bare Co(0001), MoCl5 adsorbed on a full inhibitor layer of acetic acid (bound by AcOH → C2H3O2* + ½ H2; 6.8 per nm²), 1.47 nm² cell
functional: transition-state theory on r2SCAN+rVV10
remark: not checked against measurements; each molecule is taken to wait as the bound ion; the adsorbed precursor is ionized, so this holds only at about one per cell; with estimated vibrations
Arrhenius E_a for molecular desorption at 400 °C: 1.65 eV
log10 of the pre-exponential factor for molecular desorption in s⁻¹ at 400 °C: 16.8
log10 of the rate coefficient for molecular desorption in s⁻¹ at 250 °C: 0.9
log10 of the rate coefficient for molecular desorption in s⁻¹ at 400 °C: 4.5
log10 of the rate coefficient for molecular desorption in s⁻¹ at 550 °C: 6.7

amorphous SiO2 with 4.1 OH/nm², tris(acetylacetonato)ruthenium adsorbed on a full inhibitor layer of (dimethylamino)trimethylsilane (bound by SiMe3(NMe2) + H* → SiC3H9* + C2H7N; 2.8 per nm²), 1.45 nm² cell
functional: transition-state theory on rev-vdW-DF2//r2SCAN+rVV10
remark: not checked against measurements; crowded by its periodic images; one patch of a glass that a learned potential made; the slab has a lower form; with estimated vibrations
Arrhenius E_a for molecular desorption at 250 °C: 0.68 eV
log10 of the rate coefficient for molecular desorption in s⁻¹ at 150 °C: 11.1
log10 of the rate coefficient for molecular desorption in s⁻¹ at 250 °C: 12.7

pristine TiN(100), tricarbonyl(trimethylenemethane)ruthenium adsorbed on a full inhibitor layer of butanal (bound by butanal → C4H7O* + ½ H2; 5.6 per nm²), less one molecule per cell,, 1.78 nm² cell
functional: transition-state theory on optB88-vdW//r2SCAN+rVV10
remark: not checked against measurements; with estimated vibrations
Arrhenius E_a for molecular desorption at 250 °C: 0.53 eV
log10 of the rate coefficient for molecular desorption in s⁻¹ at 150 °C: 11.2
log10 of the rate coefficient for molecular desorption in s⁻¹ at 250 °C: 12.4

amorphous Si3N4 surface with 4.3 NH2 nm⁻² and 4.3 NH nm⁻², tricarbonyl(2,3-dimethylbutadiene)ruthenium adsorbed on a full inhibitor layer of acetic acid (bound by AcOH + NH2* → C2H3O2* + NH3; 4.3 per nm²), 1.16 nm² cell
functional: transition-state theory on optB88-vdW//r2SCAN+rVV10
remark: not checked against measurements; one patch of a glass that a learned potential made; the slab has a lower form; with estimated vibrations
Arrhenius E_a for molecular desorption at 250 °C: 0.81 eV
log10 of the rate coefficient for molecular desorption in s⁻¹ at 150 °C: 8.8
log10 of the rate coefficient for molecular desorption in s⁻¹ at 250 °C: 10.6
log10 of the rate coefficient for molecular desorption in s⁻¹ at 350 °C: 11.9

amorphous HfO2 with 6.7 OH per nm², (cyclopentadienyl)tris(dimethylamido)hafnium adsorbed on a full inhibitor layer of butylphosphonic acid (bound by BuPO3H2 + OH* → PC4H10O3* + H2O; 3.3 per nm²), 1.19 nm² cell
functional: transition-state theory on r2SCAN+rVV10
remark: not checked against measurements; one patch of a glass that a learned potential made; with estimated vibrations
Arrhenius E_a for molecular desorption at 250 °C: 0.74 eV
log10 of the pre-exponential factor for molecular desorption in s⁻¹ at 250 °C: 19.1
log10 of the rate coefficient for molecular desorption in s⁻¹ at 150 °C: 10.3
log10 of the rate coefficient for molecular desorption in s⁻¹ at 250 °C: 12.0

Si(100)-(2×1) surface with one OH and one H per dimer and all OH groups aligned on one side of the row, HfCl4 adsorbed, 1.18 nm² cell
functional: transition-state theory on optB88-vdW//r2SCAN+rVV10
remark: not checked against measurements
Arrhenius E_a for molecular desorption at 250 °C: 1.11 eV
log10 of the rate coefficient for molecular desorption in s⁻¹ at 150 °C: 4.3
log10 of the rate coefficient for molecular desorption in s⁻¹ at 250 °C: 6.9
log10 of the rate coefficient for molecular desorption in s⁻¹ at 350 °C: 8.6
log10 of the rate coefficient for molecular desorption in s⁻¹ at 450 °C: 9.8

clean Cu(111), MoO2Cl2 adsorbed on a full inhibitor layer of ethanol (bound by EtOH → C2H5O* + ½ H2; 4.7 per nm²), 1.48 nm² cell
functional: transition-state theory on optB88-vdW//r2SCAN+rVV10
remark: not checked against measurements; the inhibitors move aside, over an unknown barrier; with estimated vibrations
Arrhenius E_a for molecular desorption at 400 °C: 1.50 eV
log10 of the rate coefficient for molecular desorption in s⁻¹ at 250 °C: 2.9
log10 of the rate coefficient for molecular desorption in s⁻¹ at 400 °C: 6.2
log10 of the rate coefficient for molecular desorption in s⁻¹ at 550 °C: 8.2

clean Ru(0001), RuO4 adsorbed on a full inhibitor layer of 1,3-dimethylimidazol-2-ylidene (bound by IMe → C5H7N2* + ½ H2; 3.8 per nm²), less one molecule per cell,, 1.57 nm² cell
functional: transition-state theory on optB88-vdW//r2SCAN+rVV10
remark: not checked against measurements; with estimated vibrations
Arrhenius E_a for molecular desorption at 250 °C: 4.31 eV
log10 of the rate coefficient for molecular desorption in s⁻¹ at 150 °C: -33.6
log10 of the rate coefficient for molecular desorption in s⁻¹ at 250 °C: -23.8
log10 of the rate coefficient for molecular desorption in s⁻¹ at 350 °C: -17.1

hydroxylated m-ZrO2(-111) with 4.5 × 10¹⁴ bridging OH/cm², HfCl4 adsorbed on a full inhibitor layer of butanethiol (bound by BuSH + OH* → C4H9S* + H2O; 3.0 per nm²), less one molecule per cell,, 1.33 nm² cell
functional: transition-state theory on ωB97M-V//r2SCAN+rVV10
remark: not checked against measurements; with estimated vibrations
Arrhenius E_a for molecular desorption at 250 °C: 2.89 eV
log10 of the rate coefficient for molecular desorption in s⁻¹ at 150 °C: -17.2
log10 of the rate coefficient for molecular desorption in s⁻¹ at 250 °C: -10.6
log10 of the rate coefficient for molecular desorption in s⁻¹ at 350 °C: -6.1

amorphous Al2O3 with 7.2 OH/nm², isopropoxodimethylaluminium adsorbed on a full inhibitor layer of bis(dimethylamino)dimethylsilane (bound by SiMe2(NMe2)2 + H* → SiC4H12N* + C2H7N; 1.8 per nm²), less one molecule per cell,, 1.11 nm² cell
functional: transition-state theory on rev-vdW-DF2//r2SCAN+rVV10
remark: not checked against measurements; one patch of a glass that a learned potential made; the slab has a lower form; with estimated vibrations
Arrhenius E_a for molecular desorption at 250 °C: 2.04 eV
log10 of the rate coefficient for molecular desorption in s⁻¹ at 150 °C: -3.7
log10 of the rate coefficient for molecular desorption in s⁻¹ at 250 °C: 0.9
log10 of the rate coefficient for molecular desorption in s⁻¹ at 350 °C: 4.1

clean Mo(110), bis(cyclopentadienyl)dihydridomolybdenum adsorbed on a full inhibitor layer of bis(dimethylamino)dimethylsilane (bound by SiMe2(NMe2)2 → SiC6H17N2* + ½ H2; 2.0 per nm²), 1.54 nm² cell
functional: transition-state theory on rev-vdW-DF2//r2SCAN+rVV10
remark: not checked against measurements; with estimated vibrations
Arrhenius E_a for molecular desorption at 250 °C: 0.51 eV
log10 of the rate coefficient for molecular desorption in s⁻¹ at 150 °C: 10.9
log10 of the rate coefficient for molecular desorption in s⁻¹ at 250 °C: 12.1
log10 of the rate coefficient for molecular desorption in s⁻¹ at 350 °C: 12.9

clean W(110), HfCl4 adsorbed on a full inhibitor layer of trimethylamine (bound by NMe3 → C3H8N* + ½ H2; 3.4 per nm²), less one molecule per cell,, 1.48 nm² cell
functional: transition-state theory on r2SCAN+rVV10
remark: not checked against measurements; with estimated vibrations
Arrhenius E_a for molecular desorption at 250 °C: 0.45 eV
log10 of the pre-exponential factor for molecular desorption in s⁻¹ at 250 °C: 16.5
log10 of the rate coefficient for molecular desorption in s⁻¹ at 150 °C: 11.1
log10 of the rate coefficient for molecular desorption in s⁻¹ at 250 °C: 12.2
log10 of the rate coefficient for molecular desorption in s⁻¹ at 350 °C: 12.9

amorphous TiO2 with 4.1 OH/nm², 3-hexyne adsorbed, 1.46 nm² cell
functional: transition-state theory on r2SCAN+rVV10
remark: not checked against measurements; one patch of a glass that a learned potential made
Arrhenius E_a for molecular desorption at 250 °C: 0.83 eV
log10 of the pre-exponential factor for molecular desorption in s⁻¹ at 250 °C: 17.0
log10 of the rate coefficient for molecular desorption in s⁻¹ at 150 °C: 7.1
log10 of the rate coefficient for molecular desorption in s⁻¹ at 250 °C: 9.0
log10 of the rate coefficient for molecular desorption in s⁻¹ at 350 °C: 10.3
log10 of the rate coefficient for molecular desorption in s⁻¹ at 450 °C: 11.2

amorphous Ta2O5 with 4.7 OH/nm², pyridine adsorbed, 1.27 nm² cell
functional: transition-state theory on rev-vdW-DF2//r2SCAN+rVV10
remark: not checked against measurements; one patch of a glass that a learned potential made; the slab has a lower form
Arrhenius E_a for molecular desorption at 250 °C: 1.18 eV
log10 of the rate coefficient for molecular desorption in s⁻¹ at 150 °C: 2.9
log10 of the rate coefficient for molecular desorption in s⁻¹ at 250 °C: 5.6
log10 of the rate coefficient for molecular desorption in s⁻¹ at 350 °C: 7.5
log10 of the rate coefficient for molecular desorption in s⁻¹ at 450 °C: 8.7